First-principles data

According to r2SCAN+rVV10, a B dopant on a Se site (BSe) in 2H-MoSe2 has a Bader charge of the B atom in charge state 0 of -0.38 e and a Bader charge of the B atom in charge state -1 of -0.40 e.
According to r2SCAN+rVV10, an interstitial B atom (B_i) in tellurobismuthite (Bi2Te3) has a Bader charge of the B atom in charge state +3 of 0.07 e and a Bader charge of the B atom in charge state +1 of -0.09 e.
According to DFT (r2SCAN), B on Mg's site in rutile MgF2 (P42/mnm) has a Bader charge of the B atom in charge state +1 of 2.53 e, a Bader charge of the B atom in charge state 0 of 1.77 e and a Bader charge of the B atom in charge state -1 of 0.99 e.
At the DFT (r2SCAN) level, an interstitial B atom (B_i) in wurtzite BeO (remark: the guest may have taken a host atom's site) shows a Bader charge of the B atom in charge state +3 of 2.42 e.
At the r2SCAN+rVV10 level, interstitial B in 3R-MoS2 (R3m) shows a Bader charge of the B atom in charge state +2 of 1.27 e, a Bader charge of the B atom in charge state +1 of 1.17 e, a Bader charge of the B atom in charge state 0 of 0.39 e and a Bader charge of the B atom in charge state -1 of 0.38 e.
According to DFT (r2SCAN), a B dopant on a Hf site (BHf) in ZrHfO4 (#65) (remark: this charge state isn't settled) has a Bader charge of the B atom in charge state +3 of 2.42 e, a Bader charge of the B atom in charge state +2 of 2.42 e and a Bader charge of the B atom in charge state -1 of 2.42 e.
According to r2SCAN+rVV10, B on As's site in As2Se3 (C2/m) (on the 4i site with 6 Se neighbours at a mean 2.69 Å) has a Bader charge of the B atom in charge state 0 of 0.78 e and a Bader charge of the B atom in charge state -2 of 0.74 e.
According to DFT (r2SCAN), B on N's site in Si2ON2 (Cmc21) has a Bader charge of the B atom in charge state +4 of 2.31 e, a Bader charge of the B atom in charge state +3 of 0.13 e, a Bader charge of the B atom in charge state +2 of -0.49 e, a Bader charge of the B atom in charge state +1 of -1.62 e, a Bader charge of the B atom in charge state 0 of -2.05 e and a Bader charge of the B atom in charge state -1 of -2.54 e.
According to DFT (r2SCAN), a B dopant on an O site (BO) in α-Al2O3 has a Bader charge of the B atom in charge state +5 of 2.41 e, a Bader charge of the B atom in charge state +3 of 0.81 e, a Bader charge of the B atom in charge state +2 of 0.07 e, a Bader charge of the B atom in charge state +1 of -0.74 e, a Bader charge of the B atom in charge state 0 of -1.64 e and a Bader charge of the B atom in charge state -1 of -2.26 e.
At the DFT (r2SCAN) level, a B dopant on a Se site (BSe) in sphalerite ZnSe (remark: this charge state isn't settled) shows a Bader charge of the B atom in charge state -1 of -0.64 e.
At the DFT (r2SCAN) level, interstitial B in rutile TiO2 (P42/mnm) shows a Bader charge of the B atom in charge state +3 of 2.42 e.
At the r2SCAN+rVV10 level, a B dopant on a P site (BP) in In4AsP3 (#215) (alloy with ordered site occupancies) (remark: this charge state isn't settled) shows a Bader charge of the B atom in charge state 0 of -0.73 e.
At the r2SCAN+rVV10 level, a neutral B atom on Ga's site in clean GaN(0001)-2×2 with Ga adatoms (1.05 nm² cell) shows a Bader charge of the B atom (in an adatom's place) of -0.40 e, a Bader charge of the B atom (in the top atomic layer (a site that bears an adatom)) of 2.15 e, a Bader charge of the B atom (in the top atomic layer (a threefold site)) of 2.25 e, a Bader charge of the B atom (in the third atomic layer) of 2.21 e and a Bader charge of the B atom (in the fifth atomic layer) of 2.20 e.
At the DFT (r2SCAN) level, a B dopant on a Ta site (BTa) in B-Ta2O5 (remark: this charge state isn't settled) shows a Bader charge of the B atom in charge state +4 of 2.43 e, a Bader charge of the B atom in charge state +3 of 2.44 e, a Bader charge of the B atom in charge state +2 of 2.43 e, a Bader charge of the B atom in charge state +1 of 2.44 e and a Bader charge of the B atom in charge state -2 of 2.44 e.
At the DFT (r2SCAN) level, a B dopant on a Ti site (BTi) in rhombohedral TiBaO3 (#160) (remark: this charge state isn't settled) shows a Bader charge of the B atom in charge state +3 of 2.40 e, a Bader charge of the B atom in charge state +2 of 2.41 e and a Bader charge of the B atom in charge state -1 of 2.39 e.
According to r2SCAN+rVV10, an interstitial B atom (B_i) in wurtzite CdS has a Bader charge of the B atom in charge state +3 of 1.73 e, a Bader charge of the B atom in charge state +1 of 0.80 e and a Bader charge of the B atom in charge state 0 of 0.49 e.
At the DFT (r2SCAN) level, a B dopant on a N site (BN) in alpha-Si3N4 (2a site, CN = 3 (Si), d_avg = 1.73 Å) shows a Bader charge of the B atom in charge state +2 of -0.68 e, a Bader charge of the B atom in charge state +1 of -1.23 e, a Bader charge of the B atom in charge state 0 of -1.80 e, a Bader charge of the B atom in charge state -1 of -2.57 e and a Bader charge of the B atom in charge state -2 of -3.05 e.
At the DFT (r2SCAN) level, B on W's site in WO3 (P21/c) (remark: this charge state isn't settled) shows a Bader charge of the B atom in charge state +3 of 2.45 e, a Bader charge of the B atom in charge state +2 of 2.45 e and a Bader charge of the B atom in charge state -3 of 2.43 e.
At the DFT (r2SCAN) level, an interstitial B atom (B_i) in alpha-Ga2O3 (#167) shows a Bader charge of the B atom in charge state +3 of 2.41 e and a Bader charge of the B atom in charge state +1 of 1.41 e.
According to r2SCAN+rVV10, a neutral B atom on Si's site in H-covered 4H-SiC(11-20) (1.07 nm² cell) (remark: includes a rearrangement of the surface) has a Bader charge of the B atom (in the second atomic layer) of 1.90 e.
At the DFT (r2SCAN) level, an interstitial B atom (B_i) in orthorhombic Ta3N5 shows a Bader charge of the B atom in charge state +3 of 2.26 e.
According to DFT (r2SCAN), B on O's site in hexagonal La2O3 (P-3m1) (on the 1a site with 6 La + 6 O neighbours at a mean 2.94 Å) has a Bader charge of the B atom in charge state +5 of 2.39 e, a Bader charge of the B atom in charge state +1 of -0.20 e, a Bader charge of the B atom in charge state 0 of -1.12 e, a Bader charge of the B atom in charge state -1 of -1.47 e, a Bader charge of the B atom in charge state -2 of -1.77 e and a Bader charge of the B atom in charge state -3 of -2.05 e.
According to DFT (r2SCAN), an interstitial B atom (B_i) in wurtzite InN has a Bader charge of the B atom in charge state +3 of 2.18 e.
At the DFT (r2SCAN) level, a B dopant on an O site (BO) in rhombohedral NbLiO3 (#161) shows a Bader charge of the B atom in charge state +5 of 2.42 e, a Bader charge of the B atom in charge state +3 of 1.35 e, a Bader charge of the B atom in charge state +1 of 0.91 e, a Bader charge of the B atom in charge state -1 of -0.08 e and a Bader charge of the B atom in charge state -3 of -1.37 e.